DFT results

In experiments on bulk In0.5Ga0.5Sb (alloy, F-43m), the band gap is 0.43 eV. HLE17 predicts that the (110) facet of ordered In0.5Ga0.5Sb in #31 (8.7 Å film) has a theoretical min. direct gap of 0.757 eV.

r2SCAN+D3(BJ)+SOC predicts that FrLi2As in #59 has a theoretical min. direct gap of 0.821 eV.

HISS gives the (0001) facet of hexagonal LaH3O3 (5.7 Å film) a theoretical min. direct gap of 6.249 eV.

DFT (PBEsol) predicts that the (10-10) facet of MgPb2S3 in #164 (13.8 Å film) has a theoretical min. direct gap of 0.984 eV.